{"compound": "Pd2Fe", "space_group": "Pnma", "method": "r²SCAN", "heat of formation [eV per atom]": -0.16}
{"compound": "ScBrCl", "space_group": "P6_3mc", "method": "r²SCAN+rVV10", "heat of formation [eV per atom]": -2.03}
{"compound": "Zn3Ag2O4", "space_group": "R-3m", "method": "r²SCAN", "heat of formation [eV per atom]": -0.96}
{"compound": "CdRu3W3", "space_group": "Cm", "method": "r²SCAN", "heat of formation [eV per atom]": 0.06}
{"compound": "NaFe4N4", "space_group": "I4/m", "method": "GGA-PBEsol", "heat of formation [eV per atom]": -0.20}
{"compound": "KSnAs", "space_group": "P63mc", "method": "r²SCAN+rVV10", "heat of formation [eV per atom]": -0.50}
{"compound": "Zn2Gd2O5", "space_group": "Pm", "method": "r²SCAN", "heat of formation [eV per atom]": -2.74}
{"compound": "Hf2CoSe6", "space_group": "P-3m1", "method": "r²SCAN+rVV10", "heat of formation [eV per atom]": -1.11}
{"compound": "MoSbO5", "space_group": "P2_1/c", "method": "r²SCAN+rVV10", "heat of formation [eV per atom]": -1.79}
{"compound": "Bi2TeO6", "space_group": "Cmce", "method": "r²SCAN", "heat of formation [eV per atom]": -1.27}
{"compound": "TaZrN3", "space_group": "R3c", "method": "r²SCAN", "heat of formation [eV per atom]": -1.48}
{"compound": "BeB2C2", "space_group": "Pm", "method": "r²SCANh", "heat of formation [eV per atom]": -0.14}